Q: What does r2SCAN+rVV10 give for an F atom (bonded to 3 Rh of the surface; one of 2 alike) of reacted F2 (split into 2 × F (on Rh)) on uncovered (111) face of rhodium (areal coverage of 1.01 per square nanometer) (remark: other products may be lower)?
A: The shortest F–Rh bond length to the surface is 2.19 Å, the longest adsorbate–surface F–Rh bond is 2.23 Å and the perpendicular height above the outermost heavy atom of the adsorbate-free substrate is 1.6 Å.